Computed values

Q: What does r2SCAN+rVV10 give for a free-standing wurtzite (P6_3mc) AlN(0001) slab with 7 cation layers (2×2 cell, 3 OH⁻ on the positive face and 3 H⁺ on the negative face, 1 Ga substituting Al per 33 Å² cell, dopants in the middle layers) (remark: not checked against measurements)?
A: The solution energy (taking up wurtzite GaN and giving off wurtzite AlN) is 0.026 eV per Ga.